Computed values

Task: estimate the ωB97M-V/SMD//B3LYP-D4 with no outer waters and a literature proton hydration energy result for the aqueous half-reaction [MnCl3(H2O)3] + e⁻ ⇌ [MnCl3(H2O)2]⁻ + H2O (remark: this method missed its lab check; the method's mean absolute error on like measurements is 0.49 V).
Answer: standard reduction potential E° versus the standard hydrogen electrode 1.52 V